Within one-shot HSE06 on r2SCAN+rVV10 orbitals and geometries, a free-standing (-101) film of 8 cation layers cut from monoclinic (P21/c) ZrO2 (with 3 × (O replaced by NH) on each face per 35 Å² cell) (remark: not checked against measurements; sensitive to the arrangement of H) is found to have a change in ionisation energy from the bare film (from the bulk band edge, mean of both faces) of -1.21 eV.
a freestanding (111)-oriented HfO2 thin film 5 cation layers thick, cut from the ferroelectric orthorhombic Pca2_1 phase (polar c axis, coverage of 4 HF per 45 Å² on each face) was studied in one-shot HSE06 on r2SCAN+rVV10 orbitals and geometries (remark: not checked against measurements; some molecules are loosely bound and turn easily; sensitive to the arrangement of H), where its change in ionisation energy from the bare film (from the bulk band edge, mean of both faces) equals 0.33 eV.